Computed values

Formula, Space group, Theory, Electronic density of states near the Fermi level (within about 0.4 eV) [states/eV per atom]
TaMoSi2C4, P3m1, HSE06, 0.292